{"compound": "In3Ga2P4Sb", "space_group": "R3m", "system": "+0.8% biaxial strain in the (0001) plane", "method": "r2SCAN", "computed VBM–CBM gap [eV]": 0.00}